First-principles data

| compound | symmetry | case | method | E$_{form}$ [eV/atom] | experiment |
|---|---|---|---|---|---|
| CsAuTe | Pmma, orthorhombic | - | r2SCAN+rVV10 | -0.79 | - |
| TiOs$_{3}$ | P6$_{3}$/mmc, hexagonal | nonmagnetic calculation | r²SCAN | -0.15 | - |
| Hf2NbAl | Fm-3m | - | r²SCAN | -0.16 | - |
| SnVO$_{4}$ | Cmmm, orthorhombic | - | r2SCAN+U | -2.19 | - |
| Th$_{3}$NiSi$_{2}$ | Pnma, orthorhombic | - | r²SCAN | -0.68 | - |
| La$_{3}$RhPd | P2$_{1}$/c, monoclinic | - | r²SCAN | -0.68 | - |
| Sc$_{2}$PbS | R3m, rhombohedral | - | rev-vdW-DF2 | -1.24 | - |
| L12 ScIn$_{3}$ | - | - | r²SCAN | -0.40 | - |
| TiO(SO$_{4}$) | P2$_{1}$2$_{1}$2$_{1}$, orthorhombic | - | r²SCAN | -2.23 | TiO(SO4) (phase not stated): formation enthalpy -1637 kJ/mol (298 K) |
| Mg$_{8}$Pd | I4/mmm, tetragonal | - | r²SCAN | -0.14 | - |
| Mn$_{2}$Fe$_{3}$Ga$_{3}$ | C2/m, monoclinic | - | r²SCAN | -0.03 | - |
| BaSrMgTeO$_{6}$ | F$\bar{4}$3m, cubic | - | r2SCANh | -2.53 | - |
| Ta$_{3}$V$_{7}$Si$_{6}$ | P$\bar{6}$2m, hexagonal | - | r²SCAN | -0.63 | - |
| HgCd$_{2}$O$_{3}$ | R$\bar{3}$m, rhombohedral | - | r²SCAN | -0.98 | - |
| Fe$_{6}$CoGe | R$\bar{3}$m, rhombohedral | - | r²SCAN | -0.08 | - |
| MgAs$_{2}$ | I4$_{1}$22, tetragonal | - | r2SCAN+rVV10 | -0.41 | - |
| Ti$_{5}$SnSb$_{2}$ | I4/mcm, tetragonal | - | r²SCAN | -0.52 | - |
| MgGaAlSe$_{4}$ | I$\bar{4}$, tetragonal | - | r2SCAN+rVV10 | -1.04 | - |
| ReAlGe | I4mm | - | r²SCAN | -0.26 | - |
| Tm$_{5}$Co$_{2}$Ag | I4/mcm, tetragonal | - | revTPSS | -0.21 | - |
| ScIr$_{3}$B$_{2}$ | P6/mmm, hexagonal | - | r²SCAN | -0.69 | - |
| Co$_{2}$Sn$_{3}$S$_{3}$ | R$\bar{3}$, rhombohedral | - | r²SCAN | -0.40 | - |
| Sr$_{2}$Ir$_{3}$O$_{8}$ | R$\bar{3}$m, rhombohedral | - | r²SCAN | -1.59 | - |
| Tm$_{2}$Mn$_{12}$InSn$_{11}$ | P$\bar{6}$m2, hexagonal | - | r²SCAN | -0.18 | - |